r2SCAN with a full core hole predicts that an O atom (neighbours Zn at 1.98 Å (which has 4 O), In at 2.05 Å (5 O), In at 2.16 Å (6 O)) in amorphous In-Zn oxide (In:Zn = 1:1) (defect-free, quenched sample 2, 1 eV broadening, energy scale calibrated to ZnO's measured peak) (remark: such values missed their lab check; a learned potential made the glass) has an oxygen K-edge XAS onset (0.25 Mb cross-section threshold) of 531.27 eV, an E_centroid (O K-edge XAS, 528–548 eV) of 537.99 eV, an O K-edge NEXAFS peak position (1st of 3) of 533.8 eV, an energy position of oxygen K-edge XANES peak 2 of 3 of 536.6 eV and a hν at O K-edge XAS peak 3 of 3 of 547.1 eV.
r²SCAN predicts that a single H atom trapped in an O vacancy in low-density amorphous InGaZnO4 (5.24 g cm⁻³) (H sitting 1.60 Å from the Zn it is bonded to, first O neighbour of H at 2.89 Å, defect in the -1 charge state) (remark: a learned potential made the glass; this method's wavenumbers just missed their lab check) has a highest harmonic wavenumber of H of 1551 cm⁻¹ and a net atomic charge of H from Bader analysis of -0.46 e.
RPBE + dilute-defect thermodynamics predicts that Pd2Al3 in P-3m1, trigonal (0.2 at.% Pd-rich) (remark: the same calculation in r2SCAN missed its lab check on diffusion in compounds) has a Q_eff for basal-plane diffusion via Al vacancies at 300 °C, E_f + Em of 2.34 eV, a Q_eff for basal-plane diffusion via Pd vacancies at 300 °C, E_f + Em of 3.20 eV, an in-plane (basal) effective diffusion activation energy for interstitial Al at 300 °C, sum of formation and migration energies of 1.63 eV and an in-plane (basal) effective diffusion activation energy for interstitial Pd at 300 °C, sum of formation and migration energies of 1.86 eV.
HSE06 on r2SCAN geometries predicts that an In atom (bonded to 5 O; 2.99 Å from the defect) at an O vacancy holding one H (charge +1; as H on metal; the missing O was bonded to 4 In; nearest metals In at 2.1 Å, In at 2.2 Å, In at 2.6 Å, In at 3.0 Å and In at 3.5 Å) in amorphous In-Zn oxide (In:Zn = 2:1) (remark: such values missed their lab check, which had only other elements; a learned potential made the glass) has a ¹¹⁵In nuclear quadrupole coupling constant (C_Q) of -282 MHz.
harmonic transition-state theory on r2SCAN+rVV10//rev-vdW-DF2 gives NiCl2* + Al* → AlCl* + NiCl* on the Al/Ni-terminated NiAl(110) surface (remark: the same calculation in rev-vdW-DF2 missed its lab check on barriers; a lower minimum lies just before the saddle) a log10 k_fwd (s⁻¹ per site, unit coverages) at 200 °C of 12.0, a log10 k_fwd (s⁻¹ per site, unit coverages) at 300 °C of 12.1 and a log10 k_fwd (s⁻¹ per site, unit coverages) at 400 °C of 12.1.
HSE06 on r2SCAN geometries gives an O atom (bonded to 3 In; 3.78 Å from the defect) at an O vacancy holding two H (charge 0; as two H on metals; the missing O was bonded to 3 In and 1 Zn; nearest metals In at 2.0 Å, In at 2.2 Å, In at 2.3 Å, Zn at 3.1 Å and Ga at 3.6 Å) in a-InGaZnO (In:Ga:Zn = 2:1:1) (remark: such values missed their lab check; a learned potential made the glass) a ¹⁷O C_Q of 5.45 MHz.
DD-r2SCAN predicts that a native N interstitial (N_i) in α-GaN (total spin moment of 1 μB in the 0 charge state and 0 μB in the -1 charge state) (remark: such barriers missed their lab check, and real ones can be far lower) has a classical electron capture barrier at charge 0 from the configuration coordinate diagram of 0.00 eV, a Marcus activation energy for electron capture by the defect in charge state 0 of 0.00 eV, a classical hole-capture energy barrier from the crossing of the configuration-coordinate curves, initial charge -1 of 1.80 eV and a ΔEb for h⁺ capture (Marcus), initial charge state -1 of 1.52 eV.
harmonic transition-state theory on optB88-vdW//rev-vdW-DF2 gives SiClI2* decomposition to SiClI* + I* on the Si termination of C49-TiSi2(021) in the a < c < b cell setting (remark: the same calculation in rev-vdW-DF2 missed its lab check on barriers; the barrier may be far too high, as the path may not begin at the reactant's lowest pose) a log10 of the site-normalized backward rate constant in s⁻¹ at unit coverages, 300 °C of 3.9.
r2SCAN+rVV10 predicts that the etch step (*O)2SiF2 + CF4(g) → (*O)SiF3 + *OCF3 (CF4 breaking the Si-O back bond; once the site has reacted with 1 HF) on OH-terminated amorphous SiO2 (4.1 OH nm⁻²) (Si site with initial bond lengths Si-F 1.57, 1.58 Å and Si-O 1.60, 1.61 Å, breaking the 1.61 Å bond, 1.45 nm² cell) (remark: one patch of a glass that a learned potential made; one site of one small amorphous model; the surface is metastable, as it has a lower form) has a new Si-F bond length in the product of 1.56 angstrom and a new O-C bond length in the product of 1.34 angstrom.
ωB97X-D3(BJ) predicts that gaseous InBr3(py) (name: tribromo(pyridine)indium) has a net atomic charge of indium in the Hirshfeld scheme of 0.45 e, a Hirshfeld partial charge on each bromine atom of -0.26 e and a Hirshfeld charge on the pyridine ligand of 0.31 e.
optB88-vdW on rev-vdW-DF2 geometries predicts that an ordered monolayer of the sulfonic acid C6H6O3S (R-SO3H → RSO3* + ½ H2, R = phenyl) on clean Cu(111) single-crystal surface (remark: not checked against measurements; a small difference, which magnifies errors) has a differential reaction energy per molecule from 3.64 to 4.55 molecules/nm² (negative = favorable) of -2.0 eV and a differential reaction energy per molecule from 4.55 to 5.21 molecules/nm² (negative = favorable) of 2.7 eV.
RPBE//rev-vdW-DF2 predicts that the surface reaction SiI3OC(CH3)(CHC(CH3)(O))(ads) → acac(ads) + SiI3(ads) on IrSi(011) with Si termination (lattice parameters b < a < c) (acac: acetylacetonate) (remark: only an estimate, as no saddle converged; further bonds break past the saddle) has a transition-state energy relative to the gas-phase reactant of 0.58 eV.
rev-vdW-DF2//r2SCAN+rVV10 gives the reaction Al(py)* + pyridine(g) → Al(py)2* (py = pyridine) at the added Al atom (originally bonded to 5 F) on α-AlF3(01-12) with one added AlF3 unit (1.92 nm² cell) (remark: not checked against measurements; a state may be metastable; crowded by its periodic images) a reaction energy ΔE for taking up the ligand of -1.75 eV.
HISS predicts that H_i near the a-Al2O3/a-In3GaZn2O8 interface (3.2 Å into a-Al2O3 from interface 1, q = +1: 1 O neighbors, q = -1: 2 Al + 1 Zn neighbors, EF = E_VBM(a-In3GaZn2O8), H2 molecule reference) (remark: one site in one model; its depth differs with its charge; not checked against measurements) has an E_f (q = -1) of 5.42 eV.
ωB97M-V/SMD//B3LYP-D4 gives the aqueous cleavage of the Sn-O bond of Sn(OH)3-OIn(OH)2(H2O) (a cluster model of an oxide of In, Ga, Zn or Sn, such as IGZO or ITO) by OH⁻ (3 further explicit waters, etchant at 1 mol/L, hydrolysis) (remark: this method missed its lab check; the metal has fewer neighbors than in many solids, so may react far more easily than its film; the metal may hold too few waters; ωB97M-V's barriers on metals are below measured ones; forms with a further bridge, which can be much lower, were left out) a Gibbs free energy barrier at 25 °C (largest rise from the reactants or any preceding minimum) of 39.9 kJ/mol and a decadic logarithm of the Eyring–Polanyi rate per bond in s⁻¹ at 25 °C with etchant at 1 mol dm⁻³ of 5.8.
DD-r2SCAN predicts that a pair made of N substituting for C and F at an interstitial site (N_C–F_i) in 4H-SiC (lowest-energy configuration for each charge state) (remark: the pair may not be bound; its two charges lie on unlike sites or axes; not checked against measurements) has a (0/2+) CTL above the VBM of 0.49 eV, a rate of change with pressure of ET − EV for the (+2/0) level of -4 meV/GPa and a pressure coefficient of the energy separation from the (+2/0) level up to the CBM of 7 meV/GPa.
PBEsol gives the step along [1-210] (that of faces tilted towards (10-10)) on the (10-11) surface of Ru in P63/mmc (unreconstructed, terrace ending in a close pair of planes, one layer high, from the vicinal (20-21) surface with terraces 8.5 Å wide, second lowest-energy edge termination in PBEsol, whose least coordinated atom is Ru with 6 neighbours, for the Ru atom with 10 neighbours within 3.15 Å) an outward relaxation perpendicular to the vicinal surface relative to the bulk-terminated position of 0.02 angstrom, a mean bond strain with respect to the bulk crystal of -0.5 % and a centre of the occupied d band (εd − EF) of -2.97 eV.
HSE06 predicts that a pair made of Sc substituting for Hf and H at an interstitial site (Sc_Hf–H_i) in m-HfO2 (total spin moment of 1 μB in the +1 charge state and 0 μB in the 0 charge state) (remark: such values missed their lab check) has an effective vibrational quantum ħΩ at charge +1 along the generalized coordinate Q between charge states +1 and 0 of 25 meV, an E(q = 0, Req of q = +1) − E(q = 0, Req of q = 0) of 1.27 eV, a dimensionless Huang–Rhys coupling constant S for the defect relaxing in charge state 0 from its charge +1 geometry of 38, an effective vibrational quantum ħΩ at charge 0 along the generalized coordinate Q between charge states +1 and 0 of 29 meV and a FWHM at 0 K of the luminescence from electron capture by a centre of charge +1 of 0.54 eV.
CCSD(T)//ωB97X-D3(BJ) predicts that gaseous Mo(NH2)4 (name: tetraamidomolybdenum) (remark: not checked against measurements; a ground state's spin is unsure) has an adiabatic electron affinity of 0.24 eV and a vertical electron detachment energy of the anion of 0.81 eV.
r2SCAN+rVV10 predicts that single Pb adatom on a free-standing pristine 1H-MoTe2 monolayer (transition state for permeation through the layer) has an out-of-plane distance from the center plane of the sheet of 1.71 angstrom, an atoms-in-molecules (AIM) charge on Pb of 0.45 e, a Hirshfeld magnetic moment of Pb of 0.12 Bohr magnetons, a total magnetic moment of 2 Bohr magnetons, a minimum Pb–Te distance of 2.75 angstrom and a minimum Pb–Mo distance of 2.84 angstrom.
PBE0-D3(BJ)//ωB97X-D3(BJ) predicts that the initial complex of AlH(CH3)2 with Zn(C2H5)2 on the gas-phase ligand-exchange pathway to Al(C2H5)(CH3)2 + ZnH(C2H5) (in the singlet electronic state) (remark: not checked against measurements) has a H(298 K) − ΣH(free reactants, 298 K) of -45.2 kJ/mol.
optB88-vdW//rev-vdW-DF2 predicts that the reaction AlH2I* → AlHI* + H* on Al-terminated Al3Ta(110) (remark: the same calculation in rev-vdW-DF2 missed its lab check; the top lies below the separated reactants or products) has an activation energy from the adsorbed reactant of 0.56 eV and a transition-state energy relative to the gas-phase reactant of -1.66 eV.
B2GP-PLYP-D3(BJ)//ωB97X-D3(BJ) gives the gas-phase ion-pair formation e⁻ + WH2Cl → WHCl⁺ + H⁻ + e⁻ (remark: not checked against measurements) a thermochemical threshold at 0 K of 10.53 eV.
optB86b-vdW on r2SCAN geometries predicts that Ag diffusing by the vacancy mechanism in Mo in Im-3m, cubic (replacing molybdenum, with a molybdenum-site vacancy as its partner) (remark: not checked against measurements) has a migration barrier in all three dimensions of 1.20 eV, a highest saddle-point energy for solute jumps, relative to the most stable solute–vacancy pair of 0.51 eV and a solute–vacancy binding energy (positive = attractive) of 0.50 eV.
PBE0-D3(BJ)/SMD//B3LYP-D4 with no outer waters gives the aqueous conversion of [MoO(OH)5]²⁻ (distorted octahedral, doublet) to [MoO2(OH)3]²⁻ (trigonal bipyramidal, doublet) (balancing H2O in the liquid state) (remark: not checked against measurements) a standard Gibbs energy change (ΔG°, 25 °C) of -18.6 kJ/mol.
harmonic transition-state theory on r2SCAN+rVV10//rev-vdW-DF2 predicts that the reaction star-C4* → CCC* + C* on Ru/Si-terminated CsCl-type RuSi(110) (star-C4: three bare carbon atoms around a fourth) (remark: the same calculation in rev-vdW-DF2 missed its lab check on barriers) has a log10(k1/s⁻¹), forward step, T = 200 °C of 1.2, a log10(k1/s⁻¹), forward step, T = 300 °C of 3.4, a log10(k1/s⁻¹), forward step, T = 400 °C of 4.9 and a log10 of the site-normalized backward rate constant in s⁻¹ at unit coverages, 300 °C of -0.9.
ωB97M-V//ωB97X-D3(BJ) gives the gas-phase dissociative electron attachment e⁻ + Ta(OMe)4 → Ta(OMe)3⁻ + OCH3 (remark: not checked against measurements) a thermochemical threshold at 0 K of 4.15 eV.
PBE0-D3(BJ) predicts that the gas-phase reaction BiH2(NCO) → BiH + HNCO (remark: not checked against measurements; spin-orbit coupling is treated only roughly) has a ΔrH(298 K) of 22.1 kJ/mol and a ΔrS(298 K, 1 bar) of 123 J/(mol K).
ωB97M-V//r2SCAN+rVV10 predicts that InMe3 adsorbed on bare Si(100), with buckled dimers (p(2×2)) (coverage 0.85 per nm², intact) (remark: the same calculation in r2SCAN+rVV10 missed its lab check; at best metastable, as a reacted form is lower in r2SCAN+rVV10) has an E_slab+ads − E_slab − E_ads,free of -0.67 eV.
unimolecular rate theory on r2SCAN-D4//PBE0-D3(BJ) gives gaseous Al(CH3CH(CH2)CH3)2Cl (10 Pa in 100 Pa of N2) (remark: the same calculation in ωB97M-V missed its lab check on main-group rates) a log10(k_tot/s⁻¹) for one-step unimolecular decomposition at 100 °C of -0.6, a log10(k_tot/s⁻¹) for one-step unimolecular decomposition at 200 °C of 2.3, a log10(k_tot/s⁻¹) for one-step unimolecular decomposition at 300 °C of 4.2, a log10(k_tot/s⁻¹) for one-step unimolecular decomposition at 400 °C of 5.5 and a temperature at which the overall one-step unimolecular dissociation rate reaches 0.01 s⁻¹ of 65 °C.
ωB97X-D3(BJ) gives gaseous SnHCl3⁻ (doublet, anion of: trichlorohydridotin) a Sn–H distance of 1.728 angstrom, a shortest Sn–Cl bond length (central atom to ligand) of 2.484 angstrom, a longest Sn(center)–Cl(ligand) distance of 2.503 angstrom, a narrowest Cl–Sn–Cl angle of 117 °, a maximum Cl-Sn-Cl angle of 122 ° and a θ_min(Cl–Sn–H) of 95 °.
r2SCAN-D4/SMD//B3LYP-D4 gives the cleavage of the Si–N bond by H3PO4 in water for the Si(CH2SiH3)(OH)2-NHSiH3 cluster model of SiCN (associative pathway, 3 additional explicit waters, etchant concentration 1 mol/L) (remark: this method missed its lab check) a free energy of the pre-reaction complex with respect to the isolated reactants at 25 °C of 10.8 kJ/mol, a Gibbs free energy of the first transition state (Si-O bond formation) relative to the separated reactants at 25 °C of 35.6 kJ/mol, a free energy ΔG of the reaction intermediate referenced to infinitely separated reactants (adduct, 25 °C) of 12.5 kJ/mol, a Gibbs energy at 25 °C of the second transition state, where the silicon–nitrogen bond breaks, referenced to infinitely separated reactants of 11.5 kJ/mol and a relative Gibbs energy of the post-reaction complex (25 °C, separated reactants as zero) of -45.8 kJ/mol.